gas-phase formation of BBr2OCH2CH3 and HBr from BBr3 and CH3CH2OH by protonolysis by r²SCAN-D4//ωB97X-D3(BJ) (remark: the same calculation in ωB97M-V missed its lab check on activation energies) → activation enthalpy at 298 K (from separated reactants, singlet path) -9.0 kJ/mol
gas-phase abstraction TiCpCl3 + SiCl3 → TiCpCl2 + SiCl4 by r²SCAN-D4//ωB97X-D3(BJ) (remark: the same calculation in ωB97M-V missed its lab check on activation energies) → activation enthalpy at 298 K (from separated reactants, doublet path) -15.0 kJ/mol
the gas-phase ligand exchange WF6 + GeH4 → WHF5 + GeH3F by CCSD(T)//ωB97X-D3(BJ) (remark: not checked against measurements; its basis overbinds saddles with such heavy atoms, so the barrier is probably too low) → activation enthalpy at 298 K (from separated reactants, singlet path) 137.5 kJ/mol
formation of MoCl6 from MoCl4 and Cl2 by gas-phase oxidative addition by PW6B95-D3(BJ)//ωB97X-D3(BJ) (remark: the same calculation in ωB97M-V missed its lab check on activation energies) → activation enthalpy at 298 K (from separated reactants, triplet path) 63.9 kJ/mol